{"compound": "BaGeO₃", "space_group": "P2₁2₁2₁", "method": "r²SCAN with HSE06 band edges", "remark": "only lower bounds", "p-type doping limit above the VBM [eV]": 1.17, "depth of the n-type pinning level below E_C [eV]": 0.52}
{"compound": "zinc-blende ZnSe", "system": "Cl substitutional on Se paired with a Se vacancy", "method": "HSE", "remark": "the host may rearrange around Cl_Se–v_Se(-1)", "binding energy for Cl(Se)[+1] + V(Se)[0] + 2 e⁻ ⇌ (Cl(Se)–V(Se))[-1] (positive = bound) [eV]": 1.06}
{"compound": "BiAg₂SbSe₄", "space_group": "Imma", "system": "Co substitutional on Sb", "method": "r²SCAN with HSE06 band edges", "remark": "further charges may be stable", "no. of unpaired e⁻ (charge -1)": 3}
{"compound": "(010) AlGaN₂ surface", "space_group": "Pmc2₁", "system": "top layer GaN, then AlN", "method": "r²SCAN", "outward relaxation of surface N atoms relative to the slab center [Å]": -0.04, "outward relaxation of surface Ga atoms relative to the slab center [Å]": -0.27}
{"compound": "(010) Ga₄GeS₇ surface", "space_group": "Pc", "system": "top layer GaS, then Ge", "method": "r²SCAN", "computed band gap at the surface [eV]": 2.71}
{"compound": "(101̄1) Al₃₀Mg₂₃ surface", "space_group": "R3̄", "system": "top layer Mg, then Mg and Mg₂Al", "method": "r²SCAN", "work function [eV]": 3.52}
{"compound": "(011̄2) ilmenite SnMgO₃ surface", "system": "top layer 2 O, then MgSn, from the bulk band edges", "method": "HSE", "CBM depth below vacuum [eV]": 3.11}
{"compound": "(010) C₂H₆KN₄O₄P surface", "space_group": "Fdd2", "system": "top layer H (out of NH), then NH (out of NH₂), CO, O, H (out of NH₂), NH, KP, N (out of NH) and NH₂", "method": "r²SCAN+rVV10", "outward relaxation of surface H atoms relative to the slab center [Å]": 0.01}
{"compound": "TiZrPb₂O₆", "space_group": "R3m", "system": "As substitutional on O, site 9b at 0.18 0.82 0.8", "method": "DD-RSH-CAM", "remark": "further charges may be stable", "(+3/-1) defect level above the top of the valence band [eV]": 2.50, "(+3/-1) defect level below the bottom of the conduction band [eV]": 1.86}
{"compound": "CuAlTe₀.₂₀₈Se₁.₇₉₂", "space_group": "I4̄2d", "system": "random alloy", "method": "HSE", "computed band gap [eV]": 2.22}
{"compound": "(201) V₂Ca₃O₈ surface", "space_group": "C2/m", "system": "top layer O, then 2 O", "method": "r²SCAN", "surface energy per unit area [J/m^2]": 0.70}
{"compound": "cubic Y₂O₃", "space_group": "Ia3̄", "system": "O interstitial paired with an O interstitial", "method": "HSE", "remark": "O_i–O_i(-4) is lower with its parts further apart", "binding energy for Fermi energy at the conduction band edge (positive = bound) [eV]": -1.29}